Computed values

Q: What does RPBE//rev-vdW-DF2 give for the reaction RhCl2* + H* → RhCl* + HCl* on Rh(111) (remark: this method puts whole depositions too far uphill)?
A: The surface reaction energy ΔE, each adsorbate in its own cell is 1.46 eV.

Task: estimate the B2GP-PLYP-D3(BJ)//ωB97X-D3(BJ) result for the gas-phase dissociative electron attachment e⁻ + HNEtMe → C2H5 + NHMe⁻ (parent molecule: ethylmethylamine) (remark: not checked against measurements).
Answer: reaction threshold energy from thermochemistry at 0 K 2.99 eV

Task: estimate the rev-vdW-DF2 result for BF3 adsorbed on bare Ni(111) (coverage 1.20 per nm², intact) (remark: the same calculation in r2SCAN+rVV10 missed its lab check).
Answer: E_ads (negative for stable adsorption) -0.19 eV

Task: estimate the ωB97M-V//ωB97X-D3(BJ) result for the gas-phase dissociative electron attachment e⁻ + MoCpF → MoCp⁻ + F (remark: not checked against measurements).
Answer: reaction threshold energy from thermochemistry at 0 K 5.56 eV